According to r²SCAN+rVV10, Li$_3$GdI$_3$Br$_3$ [Cm, No. 8] has a bulk elastic modulus of 17 GPa.
According to r²SCAN+rVV10, Mg$_4$ZnSe$_5$ [Cmc2$_1$, No. 36] has a bulk elastic modulus of 54 GPa.
At the r²SCAN+rVV10 level, Rb$_2$CN$_2$ [C2/m, No. 12] shows a bulk elastic modulus of 33 GPa.
According to r²SCAN+rVV10, HgCd2TeSe2 [Cmc21] has a bulk elastic modulus of 50 GPa.
According to r²SCAN+rVV10, LiScSeS [P3m1, No. 156] has a bulk elastic modulus of 53 GPa.
According to r2SCAN, Ca5MgO6 [C2/m] has a bulk elastic modulus of 122 GPa.
According to r2SCAN, Sr$_5$Ge$_2$N$_6$ [C2/c, No. 15] has a bulk elastic modulus of 82 GPa.
At the r²SCAN+rVV10 level, Ge$_3$AsP$_2$ [C2/m, No. 12] shows a bulk elastic modulus of 34 GPa.
At the r²SCAN+U level, Ca$_2$NiTeO$_6$ [P2$_1$/c, No. 14] shows a bulk elastic modulus of 151 GPa.
At the r²SCAN+rVV10 level, Th$_2$ReAl$_3$ [P6$_3$/mmc, No. 194] shows a bulk elastic modulus of 115 GPa.
At the r2SCAN level, L12 TiPd$_3$ shows a bulk elastic modulus of 199 GPa.
According to r2SCAN, CuHgTe$_2$ [I-42d, No. 122] has a bulk elastic modulus of 50 GPa.